Calculated properties

a free-standing (110) film of 6 cation layers cut from rutile (P42/mnm) TiO2, 2×1 cell, bare, doped with 2 Gd for Ti and 1 O vacancy per 38 Å² cell, dopants in the second cation layer
functional: r2SCAN on r2SCAN+rVV10 geometries
remark: the same calculation in r2SCAN+rVV10 missed its lab check
segregation energy relative to the film center (negative if favorable): -0.251 eV per Gd